First-principles data

Crystal  Case  Functional  Remark  log10 of the uptake selectivity for Mo(110) over SiO2 (ratio of rates) at 250 °C  log10 of the uptake selectivity for Mo(110) over SiO2 (ratio of rates) at 400 °C  log10 of the uptake selectivity for Mo(110) over SiO2 (ratio of rates) at 550 °C
bare Mo(110) versus amorphous SiO2 with 4.1 OH per nm²  initial uptake of MoCl5 after the inhibitor aniline (100 Pa; a layer with a one-molecule gap in each cell wherever it stays), precursor at 10 Pa  transition-state theory on optB88-vdW//r²SCAN+rVV10 (no better than guessing on published processes)  r2SCAN+rVV10 missed its lab check on sticking probabilities; first steps on ideal surfaces, not a film's selectivity; one patch of a glass that a learned potential made; the slab has a lower form; this approach missed its lab check on selectivity; uptake on Mo(110) may be too high; uptake on SiO2 may be too low  0.0  0.4  1.0